Calculated properties

| Compound | Symmetry | Case | Functional | DOS near EF (about ±0.4 eV) [states/eV per atom] |
|---|---|---|---|---|
| Ta2Mo3W3 | Pmmm, orthorhombic | 1 + 1 superlattice | r2SCAN meta-GGA | 0.412 |